Crystal & Case & Functional & Nearest-neighbor Br-Ga distance (charge state +2) [Å] & Distance of the Br atom from the lattice site, charge +2 [Å] & Nearest-neighbor Br-Ga distance (charge state +1) [Å] & Distance of the Br atom from the lattice site, charge +1 [Å] & Nearest-neighbor Br-Ga distance (charge state 0) [Å] & Distance of the Br atom from the lattice site, charge 0 [Å] \\
\hline
gallium(III) phosphide (GaP) & $\mathrm{Br_{P}}$ center & HSE06 & 2.66 & 0.05 & 2.65 & 0.08 & 2.62 & 0.16 \\